Task: estimate the rev-vdW-DF2 result for Sc(CH3C(O)CHC(CH2)O)(acac)2 adsorbed on Al/Sc-terminated Al3Sc(111) (acac: acetylacetonate).
Answer: nearest surface Al distance from adsorbate Sc 3.05 Å, minimum Sc(ads)-Sc(surf) bond distance 3.67 Å, nearest surface Al distance from adsorbate C 2.25 Å, nearest surface Sc distance from adsorbate C 2.40 Å, nearest surface Sc distance from adsorbate O 2.16 Å and nearest surface Al distance from adsorbate O 1.87 Å